Simulation summary

K2Na2MgZn3P4 (Fmm2), +1% uniaxial strain along [100] / MACE-MPA-0 (machine-learned potential) / volume per atom 22.1 Å³ per atom
CdGa4Bi4Te (R3m), biaxial ε∥ = +3%, (11-20) plane / r2SCAN meta-GGA / volume per atom 34.0 Å³ per atom
SrH2GeO2BrCl (Cm) / r2SCAN meta-GGA / volume per atom 17.0 Å³ per atom
Rh4As4SO3 (Cm) / HSE06 hybrid DFT / volume per atom 14.4 Å³ per atom